Simulation summary

M11-L predicts that Al₅PAs₂Sb₂ (space group I4̄m2) has an electron band mass of 0.28 m_0.

TASK predicts that Mg₂Cd₈S₆TeSe₃ (space group Pm) (at p = 2 GPa) has a hole effective mass m_h* harmonically averaged over directions of 0.635 m_0.

SevenNet-0 (machine-learned potential) gives ZrTa₂C₃ (space group I4/mmm) (+1.2% [100] uniaxial strain) a volume per atom of 11.9 A^3/atom.

BEEF-vdW predicts that Y4AuAl3 (space group Pmm2) has a volume per atom of 24.5 A^3/atom.

r2SCAN+D3(BJ) gives WMo₃S₄Se₂Te₂ (space group P3m1) (P3m1-type order, 8% pairs of dissimilar atoms) a volume per atom of 20.2 A^3/atom.

PET-OMat-S (machine-learned potential) gives HfSnS₄ (space group P4̄m2) a softest optical mode frequency at q = 0 (negative if unstable) of 35.55 cm-1.

rev-vdW-DF2 predicts that cyclohexasulfur (S) has an electron band mass of 0.76 m_0.

r2SCAN+rVV10 gives MnAu₃Mg (space group P2₁/m) (in the MnAu₃Al lattice) a N(E) within ~0.2 eV of E_F of 0.343 states/eV per atom, a spin polarisation of the electronic states near the Fermi level of -20.09 % and a max. atomic spin moment m_s of 4.219 μB.